Simulation summary

1. corundum (Al2O3), Zr_Al–Zr_Al pair, charge -1, spin 1/2, about Ci symmetry, nucleus: Al with 6 O at 1.85 to 2.00 Å, 3.55 Å from the atom with the most spin, mean of 2 alike: r2SCAN on HSE06 geometries quadrupole coupling eQVzz/h of ²⁷Al -4.26 MHz, net spin on the atom (in its Voronoi cell) 0.001 electrons
2. wurtzite AlN in P63mc, C on N's site next to O on N's site, charge -1, spin 1/2, about Cs symmetry, nucleus: Al with 4 N at 1.89 to 1.93 Å, 2.94 Å from the atom with the most spin: PBEsol on HSE06 geometries (remark: this charge is never the stable one) quadrupole coupling eQVzz/h of ²⁷Al -2.56 MHz, net spin on the atom (in its Voronoi cell) 0.046 electrons